{"compound": "Al atom at the coherent Rh/Ru interface with Rh(111) ∥ Ru(0001)", "system": "minimum-energy site, one solute / 0.75 nm², 1:1 surface supercell match, θ = 0°, Ru strains -0.6% and -0.6%", "method": "r2SCAN", "remark": "an idealized interface, with no sites tried inside the Ru", "r_min(Al–Rh) measured from the solute [angstrom]": 2.67, "Al solute charge from Bader analysis [e]": 2.09, "Voronoi polyhedral volume of the Al solute atom [Å3]": 13.7}